Computed values

LAK on r2SCAN geometries predicts that an In atom (bonded to 5 O at 2.02 to 2.29 Å) in amorphous In2O3 (defect-free, quenched sample 3) (remark: such values missed their lab check, which had only other elements; a learned potential made the glass) has a ¹¹⁵In quadrupolar coupling constant C_Q of 303 MHz.
LAK on r2SCAN geometries predicts that an In atom (bonded to 6 O; 2.69 Å from the defect) at interstitial H (charge +1; as a hydroxyl; nearest metals Ga at 2.5 Å, Ga at 2.6 Å, In at 2.7 Å, In at 2.8 Å and In at 2.9 Å) in amorphous In-Ga oxide (In:Ga = 2:1) (remark: such values missed their lab check, which had only other elements; a learned potential made the glass) has a ¹¹⁵In quadrupolar coupling constant C_Q of 267 MHz.
r²SCAN gives an In atom (bonded to 6 O; to 5 O without the defect; 2.48 Å from the defect) at interstitial H (charge -1; as a hydroxyl; nearest metals Zn at 2.2 Å, Zn at 2.3 Å, In at 2.5 Å, In at 2.6 Å and In at 2.6 Å) in a-In-Zn-O (cation ratio In:Zn = 1:3) (remark: such values missed their lab check, which had only other elements; a learned potential made the glass; it may ionize in a larger cell; metals trap two of the electrons, and in HSE06 such forms are almost never as stable as charge +1; includes a lasting rearrangement of the glass) a ¹¹⁵In quadrupolar coupling constant C_Q of 265 MHz and an electric-field-gradient (EFG) asymmetry η of 0.70.
r²SCAN predicts that an In atom (with a share of the trapped electrons; neighbours O at 2.28, 2.31, 2.48 and 2.55 Å; nearest metal Zn at 3.18 Å; 3.47 Å from the defect) at interstitial H (charge -1; as a hydroxyl; nearest metals Zn at 2.2 Å, Ga at 2.5 Å, Ga at 2.7 Å, In at 2.8 Å and Ga at 3.0 Å) in non-crystalline In–Ga–Zn oxide with [In]:[Ga]:[Zn] = 1:3:2 (remark: such values missed their lab check, which had only other elements; a learned potential made the glass; it may ionize in a larger cell; metals trap two of the electrons, and in HSE06 such forms are almost never as stable as charge +1; includes a lasting rearrangement of the glass) has a ¹¹⁵In quadrupolar coupling constant C_Q of -229 MHz and an electric-field-gradient (EFG) asymmetry η of 0.81.
r²SCAN predicts that an In atom (with a share of the trapped electrons; neighbours O at 2.18, 2.23, 2.25 and 2.60 Å; nearest metal In at 3.07 Å; 1.58 Å from the defect) at an O vacancy holding one H (charge -1; as H on metal; the missing O was bonded to 2 In and 1 Zn; nearest metals In at 1.6 Å, In at 1.8 Å, Zn at 2.3 Å, In at 3.2 Å and In at 3.3 Å) in a-In-Zn-O (cation ratio In:Zn = 1:1) (remark: such values missed their lab check, which had only other elements; a learned potential made the glass; the structure isn't a minimum in HSE06; it may ionize in a larger cell; metals trap two of the electrons, and in HSE06 such forms are almost never as stable as charge +1) has a ¹¹⁵In quadrupolar coupling constant C_Q of -252 MHz and an electric-field-gradient (EFG) asymmetry η of 0.58.
r²SCAN gives an In atom (bonded to 5 O; 3.28 Å from the defect) at interstitial H (charge -1; as H on metal; nearest metals Zn at 1.6 Å, In at 1.9 Å, Zn at 2.6 Å, Ga at 3.0 Å and In at 3.3 Å) in amorphous InGaZnO$_{4}$ (remark: such values missed their lab check, which had only other elements; a learned potential made the glass; usually not the lowest form at this charge) a ¹¹⁵In quadrupolar coupling constant C_Q of 275 MHz and an electric-field-gradient (EFG) asymmetry η of 0.63.
HSE06 on r2SCAN geometries gives an In atom (bonded to 5 O at 2.11 to 2.18 Å) in non-crystalline In–Ga–Zn oxide with [In]:[Ga]:[Zn] = 2:2:1 (quenched structure 2, no defects) (remark: such values missed their lab check, which had only other elements; a learned potential made the glass) a ¹¹⁵In quadrupolar coupling constant C_Q of 137 MHz.
HSE06 on r2SCAN geometries gives an In atom (bonded to 5 O and 1 H; to 5 O without the defect; 2.25 Å from the defect) at an O vacancy holding two H (charge +2; as one H on metal and a hydroxyl; the missing O was bonded to 3 In; nearest metals In at 2.1 Å, In at 2.5 Å, Zn at 2.8 Å, In at 2.9 Å and Zn at 3.4 Å) in non-crystalline In–Ga–Zn oxide with [In]:[Ga]:[Zn] = 4:2:3 (remark: such values missed their lab check, which had only other elements; a learned potential made the glass) a ¹¹⁵In quadrupolar coupling constant C_Q of -358 MHz.
LAK on r2SCAN geometries gives an In atom (bonded to 6 O at 2.16 to 2.26 Å) in amorphous In-Ga-Zn oxide (In:Ga:Zn = 2:1:1) (defect-free, quenched sample 2) (remark: such values missed their lab check, which had only other elements; a learned potential made the glass) a ¹¹⁵In quadrupolar coupling constant C_Q of 72 MHz.
r²SCAN gives an In atom (bonded to 5 O; 3.48 Å from the defect) at an O vacancy (charge +2; the missing O was bonded to 3 In and 1 Ga; nearest metals Ga at 2.1 Å, In at 2.5 Å, In at 2.5 Å, In at 2.6 Å and Zn at 2.8 Å) in non-crystalline In–Ga–Zn oxide with [In]:[Ga]:[Zn] = 4:1:1 (remark: such values missed their lab check, which had only other elements; a learned potential made the glass; the sign means little, as η is near 1) a ¹¹⁵In quadrupolar coupling constant C_Q of -194 MHz and an electric-field-gradient (EFG) asymmetry η of 0.99.
LAK on r2SCAN geometries predicts that an In atom (bonded to 5 O at 2.10 to 2.24 Å) in non-crystalline In–Ga–Zn oxide with [In]:[Ga]:[Zn] = 3:1:1 (quenched structure 4, no defects) (remark: such values missed their lab check, which had only other elements; a learned potential made the glass) has a ¹¹⁵In quadrupolar coupling constant C_Q of 166 MHz.
r²SCAN gives an In atom (bonded to 5 O at 2.07 to 2.20 Å) in non-crystalline In–Ga–Zn oxide with [In]:[Ga]:[Zn] = 5:1:3 (quenched structure 3, no defects) (remark: such values missed their lab check, which had only other elements; a learned potential made the glass) a ¹¹⁵In quadrupolar coupling constant C_Q of -215 MHz and an electric-field-gradient (EFG) asymmetry η of 0.68.
LAK on r2SCAN geometries predicts that an In atom (bonded to 5 O; to 6 O without the defect; 2.22 Å from the defect) at an O vacancy (charge 0; the missing O was bonded to 2 In, 1 Ga and 1 Zn; nearest metals In at 1.9 Å, In at 2.2 Å, Ga at 2.4 Å, Zn at 3.0 Å and Zn at 3.4 Å) in non-crystalline In–Ga–Zn oxide with [In]:[Ga]:[Zn] = 2:1:3 (remark: such values missed their lab check, which had only other elements; a learned potential made the glass; includes a lasting rearrangement of the glass) has a ¹¹⁵In quadrupolar coupling constant C_Q of 230 MHz.
LAK on r2SCAN geometries predicts that an In atom (bonded to 6 O; 3.22 Å from the defect) at interstitial H (charge -1; as H on metal; nearest metals Zn at 1.6 Å, In at 2.3 Å, In at 2.5 Å, Zn at 2.8 Å and In at 3.1 Å) in a-In-Zn-O (cation ratio In:Zn = 1:2) (remark: such values missed their lab check, which had only other elements; a learned potential made the glass; the structure isn't a minimum in HSE06; usually not the lowest form at this charge; includes a lasting rearrangement of the glass) has a ¹¹⁵In quadrupolar coupling constant C_Q of 212 MHz.
HSE06 on r2SCAN geometries gives an In atom (bonded to 6 O; 3.16 Å from the defect) at interstitial H (charge +1; as a hydroxyl; nearest metals Ga at 2.4 Å, In at 2.6 Å, Ga at 2.9 Å, In at 3.0 Å and In at 3.2 Å) in amorphous In-Ga oxide (In:Ga = 1:1) (remark: such values missed their lab check, which had only other elements; a learned potential made the glass; the sign means little, as η is near 1) a ¹¹⁵In quadrupolar coupling constant C_Q of 205 MHz.
LAK on r2SCAN geometries gives an In atom (bonded to 5 O; 2.72 Å from the defect) at interstitial H (charge -1; as a hydroxyl; nearest metals Ga at 2.4 Å, Zn at 2.6 Å, In at 2.7 Å, In at 2.7 Å and Zn at 3.0 Å) in non-crystalline In–Ga–Zn oxide with [In]:[Ga]:[Zn] = 1:3:6 (remark: such values missed their lab check, which had only other elements; a learned potential made the glass; metals trap two of the electrons, and in HSE06 such forms are almost never as stable as charge +1) a ¹¹⁵In quadrupolar coupling constant C_Q of 239 MHz.
HSE06 on r2SCAN geometries gives an In atom (with a share of the trapped electrons; neighbours O at 2.08, 2.12 and 2.15 Å; nearest metal In at 2.77 Å; 4.23 Å from the defect) at interstitial H (charge -1; as a hydroxyl; nearest metals Ga at 2.5 Å, Zn at 2.7 Å, In at 2.8 Å, Ga at 3.4 Å and Zn at 3.6 Å) in non-crystalline In–Ga–Zn oxide with [In]:[Ga]:[Zn] = 1:1:4 (remark: such values missed their lab check, which had only other elements; a learned potential made the glass; metals trap two of the electrons, and in HSE06 such forms are almost never as stable as charge +1; includes a lasting rearrangement of the glass) a ¹¹⁵In quadrupolar coupling constant C_Q of -290 MHz and an electric-field-gradient (EFG) asymmetry η of 0.45.
HSE06 on r2SCAN geometries gives an In atom (bonded to 6 O; 2.65 Å from the defect) at interstitial H (charge +1; as a hydroxyl; nearest metals In at 2.5 Å, In at 2.7 Å, Zn at 2.7 Å, In at 2.9 Å and In at 3.1 Å) in non-crystalline In–Ga–Zn oxide with [In]:[Ga]:[Zn] = 10:1:1 (remark: such values missed their lab check, which had only other elements; a learned potential made the glass) a ¹¹⁵In quadrupolar coupling constant C_Q of -148 MHz.
HSE06 on r2SCAN geometries gives an In atom (bonded to 4 O; 1.78 Å from the defect) at an O vacancy (charge +2; the missing O was bonded to 4 In; nearest metals In at 1.8 Å, In at 2.2 Å, In at 2.2 Å, In at 2.8 Å and In at 3.6 Å) in non-crystalline In–Ga–Zn oxide with [In]:[Ga]:[Zn] = 5:1:6 (remark: such values missed their lab check, which had only other elements; a learned potential made the glass; includes a lasting rearrangement of the glass) a ¹¹⁵In quadrupolar coupling constant C_Q of -303 MHz.
r2SCAN with semicore states gives an In atom (bonded to 6 O at 2.03 to 2.38 Å) in amorphous In-Ga oxide (In:Ga = 3:1) (defect-free, quenched sample 3) (remark: such values missed their lab check, which had only other elements; a learned potential made the glass) a ¹¹⁵In quadrupolar coupling constant C_Q of -213 MHz.
HSE06 on r2SCAN geometries predicts that an In atom (bonded to 6 O; 3.66 Å from the defect) at an O vacancy (charge +2; the missing O was bonded to 2 In and 1 Zn; nearest metals In at 2.3 Å, In at 2.6 Å, Zn at 2.8 Å, Ga at 2.9 Å and Ga at 3.4 Å) in amorphous In-Ga-Zn oxide (In:Ga:Zn = 3:2:1) (remark: such values missed their lab check, which had only other elements; a learned potential made the glass) has a ¹¹⁵In quadrupolar coupling constant C_Q of -156 MHz.
HSE06 on r2SCAN geometries predicts that an In atom (bonded to 5 O; 2.97 Å from the defect) at interstitial H (charge -1; as H on metal; nearest metals Zn at 1.7 Å, Zn at 1.7 Å, In at 3.0 Å, In at 3.2 Å and Ga at 3.3 Å) in non-crystalline In–Ga–Zn oxide with [In]:[Ga]:[Zn] = 3:1:2 (remark: such values missed their lab check, which had only other elements; a learned potential made the glass; the structure isn't a minimum in HSE06; usually not the lowest form at this charge; includes a lasting rearrangement of the glass) has a ¹¹⁵In quadrupolar coupling constant C_Q of 121 MHz.
HSE06 on r2SCAN geometries gives an In atom (bonded to 5 O and 1 H; to 5 O without the defect; 2.42 Å from the defect) at interstitial H (charge -1; as H on metal; nearest metals Ga at 1.6 Å, Ga at 2.4 Å, In at 2.4 Å, Zn at 2.5 Å and Zn at 3.2 Å) in amorphous In-Ga-Zn oxide (In:Ga:Zn = 1:1:2) (remark: such values missed their lab check, which had only other elements; a learned potential made the glass; usually not the lowest form at this charge; the sign means little, as η is near 1) a ¹¹⁵In quadrupolar coupling constant C_Q of 226 MHz.
HSE06 on r2SCAN geometries predicts that an In atom (bonded to 5 O; 2.66 Å from the defect) at interstitial H (charge -1; as a hydroxyl; nearest metals Ga at 2.5 Å, Ga at 2.6 Å, Ga at 2.6 Å, In at 2.7 Å and Ga at 3.4 Å) in non-crystalline In–Ga–Zn oxide with [In]:[Ga]:[Zn] = 1:2:1 (remark: such values missed their lab check, which had only other elements; a learned potential made the glass; metals trap two of the electrons, and in HSE06 such forms are almost never as stable as charge +1; includes a lasting rearrangement of the glass; the sign means little, as η is near 1) has a ¹¹⁵In quadrupolar coupling constant C_Q of -149 MHz.
r²SCAN predicts that an In atom (bonded to 5 O; to 6 O without the defect; 2.85 Å from the defect) at an O vacancy (charge +2; the missing O was bonded to 3 In and 1 Zn; nearest metals Zn at 1.9 Å, In at 2.1 Å, In at 2.4 Å, In at 2.9 Å and In at 3.3 Å) in a-In-Zn-O (cation ratio In:Zn = 2:1) (remark: such values missed their lab check, which had only other elements; a learned potential made the glass; includes a lasting rearrangement of the glass) has a ¹¹⁵In quadrupolar coupling constant C_Q of 188 MHz and an electric-field-gradient (EFG) asymmetry η of 0.55.